Task: estimate the GGA-PBE result for the point defect Mo_Ti (site 1 of 2) in Ti3NbSi8 in Cm, No. 8 (1 of 6 replaced).
Answer: cell length a 7.087 Å, lattice parameter b 7.182 Å, unit cell dimension c 7.073 Å, average bond length at the dopant site (10 nearest neighbors) 2.669 Å and relative change in volume per atom -0.010 %

Task: estimate the GGA-PBE result for the point defect Ti_Nb in SrNbRu2Si2 in P4mm, No. 99 (1 of 4 replaced).
Answer: cell length a 4.094 Å, unit cell dimension c 7.166 Å, average bond length at the dopant site (9 nearest neighbors) 2.810 Å and relative change in volume per atom -0.251 %

Q: What does PET-OMat-S (machine-learned potential) give for Mn3FePt5Ni7 in P2, No. 3?
A: The E_f is -0.23 eV/atom.

Task: estimate the DFT-LDA result for the (110) pyrite-type zinc diselenide surface (4.5 Å thick film).
Answer: electron affinity (EA) 4.59 eV

Task: estimate the PET-MAD-S 1.6 (machine-learned potential) result for the (0001) RuIr surface in P-3m1, No. 164 (8.6 Å thick film).
Answer: surface energy 2.28 J/m^2

Q: What does MACE-MPA-0+D3(BJ) (machine-learned potential) give for a sheet of WMoTe4 in Cm, No. 8 (1-layer)?
A: The E_f is -0.05 eV/atom.

Task: estimate the PET-OMAD-S (machine-learned potential) result for the point defect Bi_Hf in HfPtS2Se2 in Imm2, No. 44 (1 of 4 replaced).
Answer: ΔE_sub 3.80 eV

Q: What does PBE+D3(BJ) give for the point defect F_i^{0} in SnSSe in P3m1, No. 156 (24-atom simulation cell)?
A: The displacement d_max of the most displaced host atom is 0.711 Å.

Experimentally, bulk Sb2Se3 (orthorhombic, Pnma) has a smallest direct gap of 1.17 eV (298 K).
Task: estimate the HSE06@PBE result for a sheet of antimony selenide in Pnma, No. 62 (2-layer slab).
Answer: calculated lowest direct bandgap 1.351 eV

Q: What does r2SCAN meta-GGA give for a sheet of W3S5Te (remark: doubtful)?
A: The ionization potential (IP) is 5.22 eV.

Task: estimate the r2SCAN meta-GGA result for the point defect Au_Fe in BaFe2Al9 in P6/mmm, No. 191 (25% Au doping).
Answer: cell length a 7.999 Å, unit cell dimension c 4.003 Å, average bond length at the dopant site (9 nearest neighbors) 2.605 Å and relative change in volume per atom 3.133 %

Q: What does GGA-PBE give for the (100) GaAlAs2 surface in Pmn2_1, No. 31 (12.2 Å thick film)?
A: The surface energy is 0.64 J/m^2.

Task: estimate the PBE+D3(BJ) result for a sheet of tin monoxide in Pmn2_1, No. 31 (1-layer).
Answer: average nearest-neighbor distance ⟨d_NN⟩ 2.148 Å, thickness t measured between outermost atomic centres 2.667 Å and cell length a 3.387 Å

Q: What does GGA-PBEsol give for vacancy-ordered double perovskite cesium hexabromostannate in Fm-3m, No. 225?
A: The E_f is -1.43 eV/atom.

Task: estimate the GW (G₀W₀@PBE) result for tetragonal SiS2 in I-42d.
Answer: calculated bandgap energy 4.25 eV

Q: What does GGA-PBE give for the (100) HfCoNiSi2 surface in I-4m2, No. 119 (7.5 Å thick film)?
A: The work function φ is 4.44 eV.

In the lab, SnS2 (P-3m1) shows an electron affinity of 4.16 eV (single crystal, 300 K, slight surface contamination, possible band bending, XPS and IPES).
Task: estimate the PBE+D3(BJ) result for a sheet of 2H-SnS2 in P-3m1 (2 layers).
Answer: electron affinity (EA) 5.20 eV

In experiments on undoped SiO2 (amorphous, fused silica), the band gap is 9.0 eV (298 K).
Task: estimate the HSE06@PBE result for a neutral O vacancy (site 2 of 2) in SiO2 in Pna21 (24-atom cell).
Answer: calculated largest energy gap near the Fermi level 6.985 eV and calculated electronic gap between occupied and empty levels 6.985 eV

Q: What does GGA-PBEsol give for SnGeSi in C2, No. 5?
A: The cell length a is 7.184 Å, the lattice parameter b is 12.50 Å, the unit cell dimension c is 4.104 Å, the theoretical density is 4.818 g cm⁻³, the average nearest-neighbor distance ⟨d_NN⟩ is 2.468 Å and the average distance d_avg from Sn to the 4 nearest atoms is 2.688 Å.

Q: What does PBE0@PBE give for a (10-10) film of cadmium selenide (t ≈ 15 Å, outermost Se atoms replaced with Te)?
A: The electron affinity (EA) is 3.95 eV.

Q: What does r2SCAN meta-GGA give for the point defect Vac_Si^{0} (site 1 of 2) in silicon-XII (32-atom simulation cell, with respect to the elemental phases) (remark: doubtful: it includes the strain energy of another functional's geometry)?
A: The formation energy is 3.01 eV.

Task: estimate the r2SCAN meta-GGA result for In substituting for Ti in TiO2 in I4/mmm (25% In).
Answer: total spin magnetic moment of the cell 1 μ_B and highest spin magnetic moment among all atomic sites 0.190 μ_B

Task: estimate the GGA-PBEsol result for FeCo7 in P-6m2 (remark: doubtful).
Answer: density of states within about 0.4 eV of the Fermi energy 1.049 states/eV per atom, spin polarization near E_F -49.18 % and alloy formation energy referenced to the P63/mmc phases of cobalt and iron 20.23 meV atom⁻¹

When NaOH (Cmcm) is measured, the density is 2.03 g/cm³.
Q: What does r2SCAN meta-GGA give for monoclinic sodium hydroxide in P2_1/m, No. 11?
A: The cell length a is 3.379 Å, the lattice parameter b is 3.364 Å, the unit cell dimension c is 5.672 Å, the theoretical density is 2.148 g cm⁻³, the average nearest-neighbor distance ⟨d_NN⟩ is 1.403 Å and the β (conventional cell) is 106.4 degrees.